- (011) twin plane in monoclinic HfO2: DFT (r2SCAN) (remark: may depend on the cell's size) shortest Hf-Hf distance 3.26 Å, shortest Hf-O distance 1.99 Å, shortest O-O distance 2.47 Å
- (10-13)[1-210] STGB in hcp Hf: DFT (r2SCAN) shortest Hf-Hf distance 3.01 Å